We ran r2SCAN+rVV10 on orthorhombic silicon diarsenide in Pbam, orthorhombic and found that its rms displacement at 298 K (Si, a) is 0.111 Å, its rms displacement at 298 K (Si, b) is 0.120 Å, its rms displacement at 298 K (Si, c) is 0.091 Å, its rms displacement at 298 K (As, a) is 0.116 Å, its rms displacement at 298 K (As, b) is 0.119 Å and its rms displacement at 298 K (As, c) is 0.097 Å.

When kukharenkoite-(Ce) (Ba₂Ce(CO₃)₃F) is calculated with r2SCAN+U, the rms displacement at 298 K (F, a) is 0.114 Å, the rms displacement at 298 K (F, b) is 0.130 Å and the rms displacement at 298 K (F, c) is 0.102 Å.